DFT results

1. N replacing O, plus added H, near the interface of an amorphous HfO2 layer on amorphous In2O3, within non-crystalline In2O3, 2.3 Å from interface no. 1: HSE06 hybrid DFT (remark: one site in one model; a metastable level; the glass itself may hold the carrier; the passivant doesn't stay bonded at the defect; includes a wider rearrangement of the stack; its depth differs with its charge; this method missed its lab check) +2/+1 trap level above the valence band edge of amorphous In2O3 1.68 eV
2. hydroxylated m-HfO2(-111) surface bearing 2.3 terminal and 2.3 bridging OH plus 2.3 H2O per nm², reaction O-H* + SiH(NMe2)3 → O-SiH(NMe2)2* + HNMe2 (first ligand exchange), surface supercell of 1.31 nm²: RPBE//r²SCAN+rVV10 (remark: r2SCAN+rVV10 missed its lab check on barriers) activation energy (largest minimum-to-saddle rise) 1.44 eV, transition-state energy relative to the separated reactants 2.09 eV, reverse barrier (largest rise from a minimum to a saddle) 1.83 eV, overall reaction barrier, maximum energy rise from any state to a subsequent state, including product desorption 2.09 eV
3. HfZrO4 (space group Pc, #7), Ta replacing Hf next to La replacing Hf, polar orthorhombic phase, Hf and Zr in alternate (001) planes, charge -1, spin 1/2, about C1 symmetry, nucleus: O with 1 Ta at 2.09 Å, 2 Zr at 2.13 to 2.26 Å and 1 Hf at 2.27 Å, 2.09 Å from the atom with the most spin: HSE06 hybrid DFT ¹⁷O A_iso 2.33 MHz, ¹⁷O dipolar hyperfine coupling T (A∥ = a_iso + 2T) -2.50 MHz, quadrupolar coupling constant χ of oxygen-17 -1.65 MHz, quadrupole asymmetry parameter 0.76, site spin magnetisation (Voronoi-cell integration) 0.025 electrons
4. Os2Al3 (space group I4/mmm, #139), freestanding 1.88 nm thick membrane with (101) surface orientation, made, 31 atomic planes thick, aluminum outermost on each side, initially 0.59 Å from the aluminum plane beneath, conduction along [010] at 300 K, decomposed by atomic-sphere weights: r2SCAN meta-GGA (remark: magnetic here, unlike the bulk, perhaps spuriously; functionals differ widely on its moments) G_layer/G_total (ballistic, layer 7 from the top, Al) 0.8 %, G_layer/G_total (ballistic, layer 8 from the top, Os) 7.6 %, G_layer/G_total (ballistic, layer 9 from the top, Os) 7.1 %, G_layer/G_total (ballistic, layer 10 from the top, Al) 0.7 %, G_layer/G_total (ballistic, layer 11 from the top, Al) 0.3 %, G_layer/G_total (ballistic, layer 12 from the top, Al) 0.8 %
5. the reaction Ru(cymene)(chd)* + O* → Ru(chd)* + cyclo[C(CH(CH3)2)CHCHC(CH3)(O)CHCH]* on Ru(10-11), chd: 1,3-cyclohexadiene, cymene: p-cymene: harmonic transition-state theory on r²SCAN+rVV10//rev-vdW-DF2 (remark: the same calculation in rev-vdW-DF2 missed its lab check on barriers; an adsorbate's ring lies on the surface, and has nearly left its metal; the path may rise further; only an estimate, as no saddle converged) base-10 logarithm of the per-site reverse rate constant in s⁻¹ at 300 °C and unit coverages -22.9
6. non-crystalline In-Ga oxide of metal composition In:Ga = 1:5, Ga atom (neighbours O at 1.88, 1.91, 1.95, 1.98 and 2.03 Å; nearest metal In at 3.05 Å; 2.95 Å from the defect) at interstitial H (charge +1; as a hydroxyl; nearest metals Ga at 2.4 Å, Ga at 2.5 Å, Ga at 2.9 Å, In at 3.0 Å and Ga at 3.1 Å): r2SCAN meta-GGA (remark: not checked against measurements; a learned potential made the glass; includes a lasting rearrangement of the glass; without the cell's charged background, about 0.2 eV higher per unit of positive charge; with the core hole its sign may differ) Ga 1s binding energy shift in the initial-state approximation, relative to the Ga mean in the pristine film -0.27 eV, change in the atom's initial-state Ga 1s binding energy on introducing the defect -0.30 eV
7. Si0.5Ge0.5(100)-2×1 with one Cl saturating the dangling bond of each dimer atom, etch step (*Si)SiCl3 + *Ge-Cl → *Si-*Ge + SiCl4(g), where the two that stay were already bonded before the step (SiCl4 leaving, with a neighbour's Cl; once the site has reacted with 2 Cl2), before its 2.46 Å bond breaks, the reacting Si has bonded neighbors Cl at 2.05, 2.05, 2.06 Å and Si at 2.46 Å, simulation cell area 1.22 nm²: HSE06-D3(BJ)//r²SCAN+rVV10 with a ωB97M-V cluster correction (remark: r2SCAN+rVV10 missed its lab check on desorption; includes the strain of a crowded layer; may include the relief of strain in an etched pit; one random arrangement of the alloy) ΔE for the reaction giving separated products -0.84 eV
8. GaN, Re replacing Ga, q = +2, S = 2/2, without phonon–carrier scattering, n_def = 1×10²⁰ cm⁻³: HSE06 (partly with r²SCAN force constants) + T-matrix and Boltzmann transport (remark: the same calculation in r2SCAN missed its lab check on dopants that give free carriers; leaves out scattering by the defect's spin or reorientation; from a small supercell, whose images affect the defect strongly) mean phonon-defect scattering rate τ⁻¹ at 1 THz from the mass perturbation V_M alone 0.14 ns⁻¹, mean phonon-defect scattering rate τ⁻¹ at 1.5 THz from the mass perturbation V_M alone 0.86 ns⁻¹, mean phonon-defect scattering rate τ⁻¹ at 2 THz from the mass perturbation V_M alone 3.8 ns⁻¹, mean phonon-defect scattering rate τ⁻¹ at 3 THz from the mass perturbation V_M alone 72 ns⁻¹, mean phonon-defect scattering rate τ⁻¹ at 4 THz from the mass perturbation V_M alone 89 ns⁻¹, mean phonon-defect scattering rate τ⁻¹ at 6 THz from the mass perturbation V_M alone 34 ns⁻¹
9. interstitial O near the interface of amorphous ZrO2 on amorphous SiO2, 0.4 Å into the amorphous ZrO2 from interface 1, bonded to 1 O + 1 Zr at charge +2, bonded to 1 Si + 1 Zr at charge -2: TASK (remark: one site in one model; a metastable level in HSE06; the glass itself may hold the carrier; includes a wider rearrangement of the stack; not converged with the cell's size; the same calculation in HSE06 missed its lab check) +1/-2 trap level above the valence band edge of amorphous ZrO2 0.74 eV, 0/-1 trap level above the valence band edge of amorphous ZrO2 0.83 eV, -1/-2 trap level above the valence band edge of amorphous ZrO2 0.50 eV
10. structurally rearranged model of a-Si3N4 with F and NH species, recoil ejection of Si from the surface, Si bonded to 4 N atoms of the slab and 1.73 Å lower than the highest atom, initial velocity along the outward normal, 1.16 nm² supercell, T = 0 K: r²SCAN molecular dynamics (remark: not checked against measurements; a learned potential made the glass) estimated outward kinetic energy of the ejected Si atom after a recoil of 18.44 eV 0.15 eV, estimated outward kinetic energy of the ejected Si atom after a recoil of 19.45 eV 1.13 eV, estimated outward kinetic energy of the ejected Si atom after a recoil of 21.12 eV 2.82 eV
11. InAl3As4 (space group P-43m, #215), Fe in an interstitial position, alloy with ordered site occupancies: r²SCAN with HSE06 band edges (remark: a lower state may be missing) zero-phonon line for hole capture in charge state 0 1.40 eV, relaxation energy for hole capture in charge state 0 0.26 eV, mean energy of the phonons coupled to hole capture by a centre of charge 0 34 meV, classical energy barrier for hole capture by multiphonon emission at charge 0 1.28 eV, emission FWHM at room temperature for hole capture in charge state 0 0.29 eV
12. Ge, Co in an interstitial position, at the measured lattice, charge +1, spin 1, about Td symmetry, nucleus: Co with 10 Ge at 2.52 to 2.85 Å, part of the defect and with the most spin: r²SCAN on HSE06 geometries site spin magnetisation (Voronoi-cell integration) 1.786 electrons
13. Al substituting for Co at the coincidence interface of Si-terminated CoSi2(111) with bcc Ta(110), solute on the most open Co site, 1.22 nm² per solute atom, 5:8 surface-cell match, 24.7° rotation, Ta strain 0.5% and -1.5%: r2SCAN meta-GGA (remark: not checked against measurements; an idealized interface, with no sites tried inside the Ta) energy change on moving the solute from a substitutional site in bulk CoSi2 to the segregation site -0.74 eV
14. orthorhombic (Pca2_1) HfO2(001) ferroelectric capacitor with Ti-terminated TiN(111) electrodes at zero bias, 8 cation planes thick, rock-salt TiN strained to fit the film, abrupt single-domain model, polarization counted from cubic fluorite, with 1/2 O removed for each outermost cation at its top interface, polarized toward the top interface: r²SCAN+rVV10 (remark: not checked against measurements; electrons in the film probably pin an interface's barrier) ΔΦ_Bn (top interface, vs. stoichiometric interface) -0.92 eV
15. missing O atom with F added, near the boundary of amorphous HfO2 on amorphous InGaZn4O7, within non-crystalline HfO2, 0.2 Å from interface no. 1: r2SCAN meta-GGA (remark: one site in one model; the defect moves or rebonds away from this site; a lower structure may be missing; its depth differs with its charge; not checked against measurements) detachment energy of fluorine as a free atom when the Fermi level lies at the valence band edge of amorphous InGaZn4O7 2.74 eV, F binding energy with E_F at midgap of a-InGaZn4O7 (free-atom reference, positive = bound) 3.40 eV, binding energy E_b referenced to an isolated F atom, positive for a bound state, for the Fermi level at the conduction band minimum of amorphous InGaZn4O7 4.06 eV
16. bimolecular gas-phase exchange Ta(CH3)3I2 + Al(CH3)3 → Ta(CH3)4I + Al(CH3)2I: ωB97M-V//ωB97X-D3(BJ) (remark: not checked against measurements) ΔH_rxn at 298 K 2.2 kJ/mol, reaction free energy ΔG at 100 °C and 1 bar -6.7 kJ/mol, reaction free energy ΔG at 200 °C and 1 bar -9.6 kJ/mol, reaction free energy ΔG at 300 °C and 1 bar -12.6 kJ/mol, reaction free energy ΔG at 400 °C and 1 bar -15.7 kJ/mol